DFT results

Crystal	Symmetry	Method	Mean clamped-ion dielectric constant	n_avg (long-wavelength limit, mean over directions)
Li3TlI4	Cmmm	r²SCAN	4.228	2.056